DFT results

| Compound | Space group | Case | Functional | Calculated E$_{gap}$ [eV] |
|---|---|---|---|---|
| monoclinic Al$_{3}$Cu$_{7}$ | Cm, #8 | - | HSE | 0.0 |
| monoclinic MgMnO$_{2}$ | P2$_{1}$/m, #11 | [100], [010] shear strain component = +2.25% | GGA-PBEsol | 1.1 |